According to HSE12, FeAuSb4 (P21/c) has a DOS near EF (about ±0.4 eV) of 0.335 states/eV per atom. According to r2SCAN meta-GGA, a neutral iodine vacancy defect (site 2 of 2) in InGeI3 (Cmcm, no. 63) (30-atom cell, chemical potentials of the pure elements) (remark: doubtful) has a formation energy of 2.49 eV.